Calculated properties

rev-vdW-DF2 gives adsorbed CH3C(C)CH on Ru(0001) with preadsorbed O at 9.8 atoms/nm² (in-plane cell area 1.02 nm²) an adsorbate net charge from Bader charge analysis of -0.45 e, a work function shift upon adsorption of -0.78 eV and a highest unscaled harmonic adsorbate frequency ω_max of 3047 1/cm.